Dy₂Pd₂In (P4/mbm, tetragonal) was studied in isotropic Eliashberg theory in r2SCAN, where its r2SCAN superconducting transition temperature from isotropic Eliashberg theory including any spin-orbit correction equals 0.1 K.

Within r2SCAN+rVV10, YNiIn (P-62m) is found to have a volume of 20 Å3/atom.

the SrNi₂Sb₂(001) surface (I4/mmm, tetragonal) (spin-unpolarized) was studied in r2SCAN, where its workfunction equals 2.4 eV.

Within HSE06, Ag2InGaTe2Se2 (C2) is found to have a calculated bandgap energy of 1.1 eV.

Ba₂S₃ (I4₁md, tetragonal) was studied in r2SCAN+U+rVV10 with the gap of HSE06, with independent particles, where its Im(ñ) of the film at 193 nm equals 1.33 and its film refractive index at 193 nm equals 2.79.

double perovskite Ba₂CaOsO₆ was studied in r2SCAN, where its largest atom-resolved magnetic moment equals 0.90 Bohr magnetons, its magnetic polarization J equals 0.16 T, its abs(P(EF)) equals 100 % and its lowest energy among non-FM spin configurations, referenced to FM equals 5 meV per magnetic atom.

Within r2SCAN, TiVW₂ (Immm, orthorhombic) is found to have a shear modulus G of 75 GPa and a Young's modulus (Y) of 200 GPa.

HoAl₃Cl₁₂ (P3₁12, trigonal) was studied in r2SCAN+rVV10, where its mass per unit volume equals 2.37 g cm⁻³ and its E_compound − E_competing phases equals 37 meV atom⁻¹.

Within Boltzmann equation in r2SCAN, BaIn2Sb4 (Pnma) is found to have an off-diagonal fraction κOD/κL at 300 K (BTE, r2SCAN) of 13.70 %, a max/min LTC anisotropy at 300 K (DFT-r2SCAN + BTE) of 3.03, a lowest directional κL at 300 K (r2SCAN, phonon BTE) of 0.44 W/(m K), a r2SCAN BTE mode-averaged phonon linewidth normalized by frequency at 300 K of 2.05 % and a directionally averaged lattice contribution to the thermal conductivity at 300 K (DFT, r2SCAN) of 0.813 W/(m K). Measurements on it find a thermal conductivity of 1.7 W/(m K) (298 K, total, ingot sample, p-type).

ScNb₃C₄ (Cmmm, orthorhombic) was studied in r2SCAN, where its mass per unit volume equals 6.74 g cm⁻³, its E_compound − E_competing phases equals -5 meV atom⁻¹, its E_coh equals 7.44 eV atom⁻¹ and its N(EF) equals 0.29 per eV per atom.

Within r2SCAN, X2-Lu₂SiO₅ is found to have a lattice thermal conductivity along the most conductive direction at 300 K (BTE, r2SCAN) of 3.66 W/(m K).

beta-NaFeO2-type CdGeN₂ was studied in r2SCAN, where its E_f equals -0.1 eV atom⁻¹.

In₂SnTe (I-42d, tetragonal) was studied in r2SCAN+rVV10, where its mass per unit volume equals 5.49 g cm⁻³, its E_compound − E_competing phases equals 19 meV atom⁻¹ and its E_coh equals 2.99 eV atom⁻¹.

Sc₃TiN₄ (Cmmm, orthorhombic) (spin-orbit: if heavy) was studied in isotropic Eliashberg theory in r2SCAN, where its isotropic Eliashberg Tc equals 0.0 K.

Within r2SCAN, Ca₄YO(BO₃)₃ (Cm, monoclinic) is found to have a mass per unit volume of 3.29 g cm⁻³, an E_compound − E_competing phases of 2 meV atom⁻¹ and an E_coh of 6.54 eV atom⁻¹. Experimentally, it has a density of 3.31 g/cm³ (single crystal).

Within r2SCAN+rVV10, Ba₂Cu₆P₅ (I4/mmm, tetragonal) is found to have a volume of 18 Å3/atom.